Calculated properties

1. self-standing CeO2(111) film of 6 cationic layers derived from the bulk Fm-3m fluorite structure, bare 1×2 supercell of 102 Å² with 1 Hf substituting for Ce, dopants in cation layer 2 from the surface: one-shot HSE06 on r²SCAN+rVV10 orbitals and geometries (remark: the same calculation in r2SCAN+rVV10 missed its lab check) segregation energy from the film's middle (negative if favorable) -0.046 eV per Hf
2. Y on W's site in amorphous W64B20N16, mean over sites: RPBE on r²SCAN geometries (remark: not checked against measurements; a learned potential made the glass) substitutional formation energy referenced to bulk Y and bulk W 0.63 eV
3. abstraction reaction Ta(CH3O)5 + F → Ta(CH3O)4(HCHO) + HF in the gas phase: ωB97X-D3(BJ) molar activation entropy from infinitely separated reactants along the doublet reaction path at 1 bar and 298 K -145.3 J/(mol K), zero-point energy of the doublet transition state relative to the separated reactants -10.0 kJ/mol
4. antiferrodistortive SrTiO3, Au substitutional on Ti (Au_Ti), charge -1, atom: O with 1 Ti at 1.95 Å, 1 Au at 2.01 Å and 4 Sr at 2.59 to 2.98 Å, 2.0 Å from the defect: r²SCAN ΔSCF (remark: such values missed their lab check) O 1s core-level shift relative to the same site in the perfect crystal 0.36 eV, O 1s binding energy minus its site-averaged value in the defect-free lattice 0.35 eV, O 1s BE shift due to initial-state effects, relative to the same lattice site in the pristine bulk 0.57 eV, final-state term of the O 1s CLS (referenced to the equivalent site in the defect-free bulk) -0.21 eV
5. Mo (space group Im-3m), ordered alloy with Li on 1 of 16 Mo sites, neutral Mo15Li cell of symmetry Pm-3m, in tension along [100], other stresses relaxed: r²SCAN volume change at 13.9% tensile strain 5.4 %, volume change at 15% tensile strain 5.5 %, volume change at 16.2% tensile strain 5.6 %, volume change at 17.5% tensile strain 5.4 %
6. Si-Ge bond oxidation by H2O2 + NH3 in water (SiGe, cluster model SiH2(OH)-GeH3), multi-step oxidation pathway, 3 extra explicit waters, 1 mol L⁻¹ pre-associated etchant: LC-ωPBE-D3(BJ)/SMD//B3LYP-D4 (remark: this method missed its lab check; ωB97M-V's barriers for Ge and SiGe are far above those from measured etch rates) Δ‡G at 25 °C (greatest increase from the reactants or any preceding local minimum) 65.4 kJ/mol, log10 of the per-bond transition state theory rate in s⁻¹ at 25 °C with 1 M preformed etchant complex 1.3
7. c-In2O3, vacancy–Mo defect pair (V_In–Mo_In), In sites: CN = 6 to O, d_avg = 2.18 Å, and CN = 6 to O, d_avg = 2.19 Å, M = 1 μB (q = +1), 0 μB (q = 0): DD-r²SCAN (remark: one charge is never the lowest (negative U); such values missed their lab check) relaxation energy in charge state +1, from the equilibrium geometry of charge state 0 1.12 eV, electron–phonon coupling strength (Huang–Rhys factor) in charge state +1, from the geometry of charge state 0 35, effective harmonic phonon energy of the q = +1 potential energy curve in the +1/0 configuration coordinate diagram 28 meV, relaxation energy in charge state 0, from the equilibrium geometry of charge state +1 1.23 eV, electron–phonon coupling strength (Huang–Rhys factor) in charge state 0, from the geometry of charge state +1 34, effective harmonic phonon energy of the q = 0 potential energy curve in the +1/0 configuration coordinate diagram 32 meV
8. gas-phase protolysis SiH3N(CH3)2 + CH3CH(CH3)OH → SiH2(N(CH3)2)(OCH(CH3)2) + H2: transition-state theory with Eckart tunneling on PBE0-D3(BJ)//ωB97X-D3(BJ) (remark: the same calculation in ωB97M-V missed its lab check on rates) log₁₀ of the rate coefficient in cm³ molecule⁻¹ s⁻¹ at 100 °C in the high-pressure limit -29.7, log₁₀ of the rate coefficient in cm³ molecule⁻¹ s⁻¹ at 200 °C in the high-pressure limit -26.9, log₁₀ of the rate coefficient in cm³ molecule⁻¹ s⁻¹ at 300 °C in the high-pressure limit -25.1, log₁₀ of the rate coefficient in cm³ molecule⁻¹ s⁻¹ at 400 °C in the high-pressure limit -23.7
9. Ni(111) with its terrace covered by 1.2 I per nm², etch step *Ni + *I → NiI(g) (the Ni is an adatom, and takes I from the terrace), surface unit cell of 0.83 nm²: r²SCAN+rVV10 (remark: not checked against measurements) activation energy 0.11 eV, activation energy of the reverse reaction, measured from the adsorbed products 0.05 eV
10. bare β-Si3N4 (0001) surface, C atom (in C2H5Ga; bonded to 3 H and C) of reacted GaEt3 (split into C2H5Ga (on N) and 2 × C2H5 (on Si)), surface coverage 0.67 nm⁻²: PBEsol ΔSCF on r²SCAN+rVV10 geometries (remark: its lab check passed, but had no case like this; the surface is metastable, as it has a lower form; other products may be lower) C 1s BE (vs. E_vac of the adsorbate-free surface, one-point calibration to experiment) 291.19 eV
11. amorphous HfO2 between TiN(001) electrodes, O atom (bonded to 3 Hf at 2.04 to 2.28 Å; 3.4 Å from the defect's centre; 5.2 Å into the amorphous HfO2 from the electrode's outer plane) at N on O's site (2.4 Å into the amorphous HfO2 from the electrode's outer plane) in a stack: r²SCAN ΔSCF (remark: atoms' shifts narrowly missed their lab check; one small model of the interface; the stack has a lower, rebuilt form; includes a wider rearrangement of the stack; the oxide's binding energies are probably too high) O 1s CEBE (zero at E_F, scale calibrated to one measured line) 531.25 eV
12. α-cristobalite SiO2(101) with a single-silanol density of 4.9 nm⁻², band of the torsion of OH bonded to Hf (one mode per cell) at the reacting site after the step Hf-O-H* + AlMe3 → Hf-O-AlMe2* + CH4 (earlier: HfCl4 binds at O-H and loses Cl as HCl, then H2O replaces the grafted group's Cl with OH, releasing HCl (three times)), 1.6 nm² supercell: r²SCAN+rVV10 (remark: the product may have lower forms; less sure, as it couples to atoms that were held) weight of the assigned motion in the band 75 %
13. Ge(110), with one H on each top Ge atom, after adsorbing 17.7 O per nm², 1.36 nm² cell: r²SCAN+rVV10 (remark: a rebuilt layer, which a real surface needn't reach) mean atoms-in-molecules (AIM) charge by Bader partitioning for added O with Ge coordination number 3 -1.30 e, d(O-Ge), mean for added O bonded to 3 Ge 1.956 angstrom
14. CoCl2(10-14), reaction Co* + 2 Cl* + 2 HNMe2(g) → Co vacancy + Co(NMe2)2(g) + 2 HCl(g) at a top Co atom (originally bonded to 5 Cl), 1.49 nm² cell: RPBE//r²SCAN+rVV10 (remark: r2SCAN+rVV10 missed its lab check on which materials etch; its electronic state is in doubt) net reaction energy per atom removed 2.80 eV
15. gaseous SiF3(OEt), name: ethoxytrifluorosilane: binary-encounter-Bethe (BEB) theory on G0W0 levels//ωB97X-D3(BJ) (remark: not checked against measurements) total cross section for ionization by electron impact at 200 eV 10.7 Å², total cross section for ionization by electron impact at 500 eV 6.79 Å², total cross section for ionization by electron impact at 1000 eV 4.24 Å²
16. sinoite (Si2N2O), O on the N site (O_N), spin-polarized, total moment 0 μB at charge state -1 and 1 μB at charge state -2, not the lowest-energy structure but a metastable one at charge state -2: DD-r²SCAN (remark: one charge is never the lowest (negative U)) mass-weighted displacement ΔQ between charge states -1 and -2 3.64 amu^½ Å, maximum atomic displacement between charge states -1 and -2 0.41 angstrom
17. gaseous YCl, name: yttrium monochloride: binary-encounter-Bethe (BEB) theory on G0W0 levels//ωB97X-D3(BJ) (remark: not checked against measurements) total cross section for ionization by electron impact at 50 eV 9.98 Å², total cross section for ionization by electron impact at 70 eV 9.71 Å², total cross section for ionization by electron impact at 100 eV 8.87 Å², total cross section for ionization by electron impact at 200 eV 6.50 Å², total cross section for ionization by electron impact at 500 eV 3.62 Å², total cross section for ionization by electron impact at 1000 eV 2.15 Å²
18. bare (111) face of Cu2O, surface O atom (bonded to Cu, and to C and Ga of the adsorbate; 0.8 Å above the adsorbate-free surface's top heavy atom) beside reacted GaEt3 (split into C4H10Ga (on O) and C2H5CuO (with CuO from the slab, with no bond to the surface)), surface coverage 0.81 nm⁻²: HSE06 ΔSCF on r²SCAN+rVV10 geometries (remark: its lab check passed, but had no case like this; another termination may be more stable; the surface is metastable, as it has a lower form; includes a rearrangement of the slab; other products may be lower) O 1s BE (vs. E_vac of the adsorbate-free surface, one-point calibration to experiment) 536.02 eV, O 1s BE shift from the substrate signal 0.35 eV
19. O interstitial near the interface of SiO2 and Si0.75Ge0.25(001) strained to Si, 1.9 Å into amorphous SiO2 from interface 1, bonded to 1 Ge + 2 Si at charge +1 and to 2 Si at charge -2: TASK (remark: one site in one model; one charge is only metastable; not converged with the cell's size; the same calculation in HSE06 missed its lab check) E(0/-2) − E_V, with E_V of Si0.75Ge0.25 1.45 eV, E(-1/-2) − E_V, with E_V of Si0.75Ge0.25 1.03 eV
20. rhombohedral Bi2Se3, S substitutional on Se (S_Se), Wyckoff 3a site with 6 Bi neighbours, mean distance 3.07 Å, chemical potentials set to the elemental phases: r²SCAN+rVV10 with HSE06 band edges (remark: not checked against measurements) defect formation energy E^f for a mid-gap Fermi level 0.01 eV, ground-state defect charge for E_F − E_V = E_g/2 0.00 e
21. bare monoclinic HfO2(001), F atom (in ClF; bonded to Cl) of reacted ClF3 (split into ClF (on O) and 2 × F (on Hf)), coverage 0.95 per nm²: r²SCAN on r²SCAN+rVV10 geometries (remark: the surface is metastable, as it has a lower form; other products may be lower; less sure, as electrons probably drifted into a level that the hole pulls down) q_Bader(F) with the core hole (hole charge included) 0.09 e, extra electrons in the adsorbate's Bader volumes with the core hole relative to the ground state (overestimate of charge transfer) 0.55
22. ZrO2:(Ga,V) in the polar Pca2₁ phase, on 3.12% and 3.12% of cation sites respectively, stress-free, one Zr30GaVO64 SQS, homogeneous ferroelectric reversal, oxygen shifting across the cation planes via the Pbcm phase: r²SCAN+rVV10 (remark: this method missed its lab check; real films switch at far lower fields) intrinsic E_c from the steepest slope of the path (forward) 11.8 MV/cm, intrinsic coercive field for backward switching, from the steepest slope of the energy path 12.2 MV/cm
23. HfO2/SiO2 gate stack on Si(001), O atom (bonded to 4 Hf at 2.10 to 2.50 Å; 5.2 Å from the defect's centre; 3.1 Å into the amorphous HfO2 from the SiO2/HfO2 interface nearest the channel's upper face) at an O vacancy (charge 0; 4.5 Å into the amorphous HfO2 from the SiO2/HfO2 interface nearest the channel's upper face) in a stack: HSE06 ΔSCF (remark: atoms' shifts narrowly missed their lab check; one small model of the interface; includes this model's interface dipole) ΔE_B(O 1s) relative to the average inside the defect-free amorphous SiO2 on the upper channel surface -1.68 eV
24. carbon substituted for silicon near the interface of SiO2 with the (1-100) face of 4H-SiC, within a-SiO2, 5.8 Å beyond interface 1, first shell of 4 O: HSE (remark: one site in one model; its depth differs with its charge) integrated spin density in charge state -1 1 Bohr magnetons, nearest-neighbor distance of the C atom, to O, charge state -1 1.346 angstrom, IAO charge of the C atom, charge state -1 0.57 e, maximum on-site spin moment from Hirshfeld partitioning, on C, charge state -1 0.60 Bohr magnetons
25. zinc blende InP (space group F-43m), Li substitutional on In (Li_In), charge -2, Td symmetry, local vibrational mode: the 3rd highest of 3, 3-fold degenerate, in a phonon gap: HSE06 at r²SCAN's lattice (remark: its lab check passed, but had no case like this) harmonic frequency calculated in the 64-atom host supercell with one k-point 235 cm^-1
26. galena (PbS) (space group Fm-3m), interstitial As atom (As_i): HSE (remark: a lower state may be missing; the guest may have taken a host atom's site; a further charge may be stable; this method missed its lab check) most positive stable charge state 3 e
27. In-Ga-Zn oxide (amorphous, 3:1:1 metal atomic ratio), O atom (bonded to 2 In and 1 Zn; to 3 In and 1 Zn without the defect; 1.55 Å from the defect) at interstitial H (charge -1; as a hydroxyl; nearest metals Zn at 2.5 Å, In at 2.6 Å, In at 2.6 Å, Ga at 2.6 Å and In at 2.9 Å): LAK on r²SCAN geometries (remark: such values missed their lab check; a learned potential made the glass; metals trap two of the electrons, and in HSE06 such forms are almost never as stable as charge +1; includes a lasting rearrangement of the glass) ¹⁷O quadrupole coupling C_Q (eQV_zz/h) 3.33 MHz
28. (100)-oriented Si slab with a 2×1 reconstruction and every dimer atom singly terminated by Cl, one impact of a neutral 50 eV Kr atom, perpendicular incidence, path 1.91 Å from one Si lying 1.2 Å below the top and 0.14 Å from a second Si lying 2.5 Å below the top, slab temperature 0 K, at the time of largest force on the projectile: r²SCAN molecular dynamics (remark: one trajectory, not a mean) F_projectile 37.5 eV/Å, projectile distance to the closest silicon atom 1.63 angstrom, projectile KE 23.40 eV
29. iridium(111) carrying a quarter monolayer of oxygen in fcc hollows, (2×2), band of the C-C stretch of CH bonded to two C and Ru (mixed with the bend of CH bonded to two C and Ru; the higher in wavenumber of 2 such; 4 modes per cell) at the reacting site after the step RuCp2 → C10H9Ru* + H* (RuCp2 dissociates at a C-H bond of a ring), 1.0 nm² supercell: r²SCAN+rVV10 (remark: the product may have lower forms) mean bond distance of the stretching bonds 1.427 angstrom, Cartesian interatomic force constant along the bond 28.0 eV/Å², weight of the assigned motion in the band 73 %
30. In-Ga-Zn oxide (amorphous, 5:1:6 metal atomic ratio), Zn atom (bonded to 4 O; 3.44 Å from the defect) at an O vacancy with one H 2.5 Å away (charge -1; as H on metal; the missing O was bonded to 2 In and 2 Zn; the metals nearest to the vacant site are In at 1.6 Å, In at 1.9 Å, In at 2.5 Å, Zn at 2.5 Å and Zn at 2.8 Å): r²SCAN (remark: such values missed their lab check; a learned potential made the glass; it may ionize in a larger cell; metals trap two of the electrons, and in HSE06 such forms are almost never as stable as charge +1; includes a lasting rearrangement of the glass; the sign means little, as η is near 1) ⁶⁷Zn quadrupolar coupling constant C_Q 14.5 MHz, quadrupole asymmetry parameter η 0.95
31. H-covered Ge(001)-2×1, with its top layer of Si, reaction H* + H* → H2(g) (recombinative desorption) at neighbouring atoms of two dimers in one row (Si-H and Si-H), 2.56 nm² cell: r²SCAN+rVV10 (remark: this method missed its lab check on barriers) activation energy 2.35 eV, reverse reaction barrier relative to the adsorbed product state 0.11 eV, overall kinetic barrier for reaction and desorption (largest cumulative climb between any state and a later one) 2.35 eV
32. ZrO2:(Ba,Ta) in the polar Pca2₁ phase, on 3.12% and 6.25% of cation sites respectively, zero stress, single Zr29Ta2BaO64 SQS cell, homogeneous polarization switching with polar and spacer layers interchanged: r²SCAN+rVV10 mean anion displacement between the two polarization states, relative to the cations 0.579 angstrom, mean effective charge of an anion over its switching displacement -1.97 e